{"formula": "orthorhombic bismuth orthoniobate", "sg": "Cmmm", "xc": "PBE", "mean electron effective mass [electron masses]": 0.57}
{"formula": "tetragonal zinc indium selenide", "sg": "I-4", "xc": "PBE", "mean electron effective mass [electron masses]": 0.12}
{"formula": "rhombohedral ordered Ga0.4Al0.6As", "sg": "R3m", "case": "(10-10)-plane biaxial strain: -4.5%", "xc": "PBE", "mean electron effective mass [electron masses]": 0.16}
{"formula": "orthorhombic ordered Mg0.4Zn0.6O", "sg": "Imm2", "case": "(001)-plane biaxial strain: -2.25%", "xc": "PBEsol", "mean electron effective mass [electron masses]": 0.24}
{"formula": "trigonal ordered Hg0.25Zn0.75Se", "sg": "P3m1", "xc": "r²SCAN", "mean electron effective mass [electron masses]": 0.09}
{"formula": "Cs2AgBiIBr5", "sg": "I4mm", "xc": "PBE", "mean electron effective mass [electron masses]": 0.27}
{"formula": "monoclinic PbSi2N4", "sg": "Pm", "xc": "PBE", "mean electron effective mass [electron masses]": 0.37}
{"formula": "monoclinic HgZn5S4Se2", "sg": "Cm", "case": "(001)-plane biaxial strain: +0.5%", "xc": "r²SCAN", "mean electron effective mass [electron masses]": 0.15}
{"formula": "orthorhombic GeSi2N4", "sg": "Imma", "case": "(001)-plane biaxial strain: +1.6%", "xc": "GFN1-xTB (tight binding)", "mean electron effective mass [electron masses]": 0.36}
{"formula": "orthorhombic Pb2BiTaO6", "sg": "Amm2", "case": "shear strain of +3.38% between the [001] and [100] directions", "xc": "PBEsol", "mean electron effective mass [electron masses]": 0.55}
{"formula": "Mg2Cd2ZnHgTe6", "sg": "C2", "xc": "LDA", "mean electron effective mass [electron masses]": 0.08}
{"formula": "CuI", "sg": "P3m1", "case": "-2% biaxial strain in the (0001) plane", "xc": "PBE+D3(BJ)", "mean electron effective mass [electron masses]": 0.22, "lab value": "unstrained CuI (F-43m): electron mass 0.33 m_e"}
{"formula": "tetragonal ordered Sn0.5Ge0.5O", "sg": "P4mm", "xc": "mBJ", "mean electron effective mass [electron masses]": 0.29}
{"formula": "Na6AsPO8", "sg": "P23", "xc": "LDA", "mean electron effective mass [electron masses]": 0.46}
{"formula": "γ-phosphorus(V) nitride", "case": "(001)-plane biaxial strain: -1.2%", "xc": "PBEsol+D3(BJ)", "mean electron effective mass [electron masses]": 0.94}
{"formula": "tetragonal Sr2ScNbO6", "sg": "P4/mmm", "xc": "PBE", "mean electron effective mass [electron masses]": 0.43}